DFT results

compound & space group & system & method & paramagnet's gap in DMFT's optics [eV] & reflectance at 5000 nm by DMFT [%] & absorption coefficient at 5000 nm by DMFT [per μm] & weight of the conductivity under 0.5 eV by DMFT, as a share of the bands' [%] & solar absorptance of a flat surface by DMFT [%] & daylight transmittance of a metal's 10 nm film by DMFT [%] \\
\hline
CoMn$_{2}$B$_{2}$ & No. 127 & double counting: fixed, bands: r2scan, kelvin: 600, wavelength: 5000 & r2SCAN+DMFT at 600 K with a fixed double counting & 0.0 & 85 & 30.0 & 87 & 39.3 & 24 \\